Relaxed structures from a DFT study of cyclo[C(CH2O)CHCHCHCH] adsorbed on Ir(100)

They can include metastable forms and reference structures, such as a clean host or a free molecule. Learned potentials proposed many of the starting structures, and made any amorphous part.

A slab (C6H6Ir80O), relaxed in rev-vdW-DF2 with the first 48 atoms held:
93
Lattice="10.9144 0 0 0 10.9144 0 0 0 25" pbc="T T F"
Ir 0 0 6
Ir 2.729 0 6
Ir 5.457 0 6
Ir 8.186 0 6
Ir 0 2.729 6
Ir 2.729 2.729 6
Ir 5.457 2.729 6
Ir 8.186 2.729 6
Ir 0 5.457 6
Ir 2.729 5.457 6
Ir 5.457 5.457 6
Ir 8.186 5.457 6
Ir 0 8.186 6
Ir 2.729 8.186 6
Ir 5.457 8.186 6
Ir 8.186 8.186 6
Ir 1.364 1.364 7.929
Ir 4.093 1.364 7.929
Ir 6.822 1.364 7.929
Ir 9.55 1.364 7.929
Ir 1.364 4.093 7.929
Ir 4.093 4.093 7.929
Ir 6.822 4.093 7.929
Ir 9.55 4.093 7.929
Ir 1.364 6.822 7.929
Ir 4.093 6.822 7.929
Ir 6.822 6.822 7.929
Ir 9.55 6.822 7.929
Ir 1.364 9.55 7.929
Ir 4.093 9.55 7.929
Ir 6.822 9.55 7.929
Ir 9.55 9.55 7.929
Ir 0 0 9.859
Ir 2.729 0 9.859
Ir 5.457 0 9.859
Ir 8.186 0 9.859
Ir 0 2.729 9.859
Ir 2.729 2.729 9.859
Ir 5.457 2.729 9.859
Ir 8.186 2.729 9.859
Ir 0 5.457 9.859
Ir 2.729 5.457 9.859
Ir 5.457 5.457 9.859
Ir 8.186 5.457 9.859
Ir 0 8.186 9.859
Ir 2.729 8.186 9.859
Ir 5.457 8.186 9.859
Ir 8.186 8.186 9.859
Ir 1.366 1.365 11.821
Ir 4.093 1.363 11.812
Ir 6.821 1.366 11.82
Ir 9.55 1.369 11.808
Ir 1.358 4.097 11.814
Ir 4.093 4.093 11.824
Ir 6.827 4.098 11.814
Ir 9.55 4.1 11.808
Ir 1.374 6.831 11.83
Ir 4.093 6.823 11.828
Ir 6.811 6.832 11.831
Ir 9.55 6.821 11.808
Ir 1.378 9.543 11.829
Ir 6.808 9.543 11.828
Ir 9.55 9.549 11.805
Ir 4.093 9.556 11.849
Ir 8.211 0.003 13.629
Ir 10.889 0.003 13.629
Ir 8.202 2.736 13.637
Ir 10.898 2.736 13.637
Ir 2.722 5.454 13.635
Ir 5.463 5.454 13.636
Ir 8.191 5.455 13.639
Ir 10.909 5.455 13.639
Ir 8.206 8.186 13.639
Ir 10.894 8.186 13.639
Ir 2.68 0.017 13.698
Ir 5.505 0.018 13.694
Ir 2.736 2.73 13.682
Ir 5.451 2.729 13.681
Ir 2.65 8.17 13.713
Ir 5.535 8.172 13.715
O 4.089 8.282 15.241
C 2.9 0.711 15.718
C 5.274 0.695 15.712
C 3.342 2.135 15.667
C 4.849 2.126 15.665
C 4.081 10.762 15.711
C 4.075 9.334 16.22
H 1.997 0.426 16.265
H 6.169 0.399 16.267
H 5.357 2.834 16.331
H 2.844 2.854 16.329
H 3.167 9.173 16.825
H 4.965 9.175 16.852

A slab (C6H6Ir80O), relaxed in rev-vdW-DF2 with the first 48 atoms held:
93
Lattice="10.9144 0 0 0 10.9144 0 0 0 25" pbc="T T F"
Ir 0 0 6
Ir 2.729 0 6
Ir 5.457 0 6
Ir 8.186 0 6
Ir 0 2.729 6
Ir 2.729 2.729 6
Ir 5.457 2.729 6
Ir 8.186 2.729 6
Ir 0 5.457 6
Ir 2.729 5.457 6
Ir 5.457 5.457 6
Ir 8.186 5.457 6
Ir 0 8.186 6
Ir 2.729 8.186 6
Ir 5.457 8.186 6
Ir 8.186 8.186 6
Ir 1.364 1.364 7.929
Ir 4.093 1.364 7.929
Ir 6.822 1.364 7.929
Ir 9.55 1.364 7.929
Ir 1.364 4.093 7.929
Ir 4.093 4.093 7.929
Ir 6.822 4.093 7.929
Ir 9.55 4.093 7.929
Ir 1.364 6.822 7.929
Ir 4.093 6.822 7.929
Ir 6.822 6.822 7.929
Ir 9.55 6.822 7.929
Ir 1.364 9.55 7.929
Ir 4.093 9.55 7.929
Ir 6.822 9.55 7.929
Ir 9.55 9.55 7.929
Ir 0 0 9.859
Ir 2.729 0 9.859
Ir 5.457 0 9.859
Ir 8.186 0 9.859
Ir 0 2.729 9.859
Ir 2.729 2.729 9.859
Ir 5.457 2.729 9.859
Ir 8.186 2.729 9.859
Ir 0 5.457 9.859
Ir 2.729 5.457 9.859
Ir 5.457 5.457 9.859
Ir 8.186 5.457 9.859
Ir 0 8.186 9.859
Ir 2.729 8.186 9.859
Ir 5.457 8.186 9.859
Ir 8.186 8.186 9.859
Ir 1.366 1.359 11.805
Ir 4.096 1.359 11.807
Ir 6.818 1.368 11.808
Ir 9.543 1.368 11.805
Ir 1.361 4.088 11.81
Ir 4.101 4.092 11.803
Ir 6.826 4.093 11.825
Ir 9.545 4.093 11.822
Ir 1.367 6.814 11.847
Ir 4.077 6.839 11.842
Ir 6.818 6.819 11.828
Ir 9.552 6.821 11.807
Ir 1.376 9.528 11.847
Ir 4.081 9.542 11.839
Ir 6.813 9.554 11.82
Ir 9.545 9.551 11.818
Ir 2.729 0.029 13.639
Ir 5.46 0.007 13.639
Ir 8.179 0.019 13.638
Ir 10.913 0.023 13.627
Ir 0 2.708 13.63
Ir 2.731 2.724 13.629
Ir 5.457 2.727 13.636
Ir 8.183 2.714 13.642
Ir 2.756 5.403 13.635
Ir 5.448 5.452 13.641
Ir 5.465 8.188 13.647
Ir 10.912 5.424 13.675
Ir 8.2 5.47 13.695
Ir 8.185 8.181 13.677
Ir 10.882 8.228 13.694
Ir 2.737 8.18 13.756
C 10.324 5.75 15.708
C 8.867 6.1 15.665
C 0.183 6.998 15.747
C 8.78 7.604 15.673
O 2.405 8.092 15.704
C 10.179 8.118 15.741
H 2.096 6.061 16.018
C 1.623 7.055 16.23
H 10.421 9.068 16.224
H 10.66 4.879 16.28
H 8.194 5.556 16.34
H 8.027 8.065 16.325
H 1.611 7.19 17.332
